Formula  Symmetry  Method  Result
Cs1 F3 K1 Na1  P21/m, #11  DFT (r2SCAN)  hole effective mass at 2 degrees from the crystallographic a direction 2.5 mₑ; b-axis hole effective mass 8.0 mₑ; mh* (2° from c*) 47 mₑ
scheelite HoCrO4  -  r2SCAN+U  ab-plane hole mass 3.6 mₑ; m*h,∥c 37 mₑ
KBaYBr6  P-31c  r2SCAN+rVV10  VB1–VB2 splitting 0.00 eV
BiGe4Te5  Immm  r2SCAN+rVV10  shear modulus μ 15.0 GPa; Young's modulus of elasticity 40.9 GPa; ν 0.37; crystal density 6.86 g/cm3; inverse volume compressibility 51.3 GPa; universal anisotropy 32